Simulation summary

In9Se8 [R-3m] by r2SCAN+rVV10 → magnetic moment per atom 0.0 μ_B/atom